DFT results

When ScInN2 [I41/amd] is calculated with PBEsol, the electron effective mass m* is 0.21 m₀. When Na2POF5 [Imm2] is calculated with r2SCAN, the electron effective mass m* is 0.61 m₀. When MgBi2O6 [C2/m] is calculated with HISS+SOC, the electron effective mass m* is 0.31 m₀. When SnGe4O9 [C2] is calculated with PBEsol, the electron effective mass m* is 1.16 m₀. We ran HSE06+D3(BJ) on Na2ThBr3Cl3 [P31m] (remark: doubtful) and found that its electron effective mass m* is 1.50 m₀. We ran r2SCAN on Ga5P4As [Imm2] (remark: doubtful) and found that its electron effective mass m* is 0.34 m₀. We ran HSE06 on MgPb3Sn2Te6 [C2/m] (remark: doubtful) and found that its electron effective mass m* is 0.20 m₀. When NbRhPb [F-43m] is calculated with WC, the electron effective mass m* is 0.20 m₀. When Rb2BaSnI6 [R3] is calculated with SG4, the electron effective mass m* is 0.68 m₀. When K2CdSiO4 [I-4] is calculated with r2SCAN+D3(BJ)-ATM, the electron effective mass m* is 0.47 m₀. When Mg4Cu4AsP3 [I4mm] is calculated with rMS-RPBEl (remark: doubtful: the gap is so narrow that the bands may be inverted), the electron effective mass m* is 0.48 m₀. We ran r2SCAN on HgTlBiSnBr4 [Cm] (remark: doubtful) and found that its electron effective mass m* is 0.33 m₀.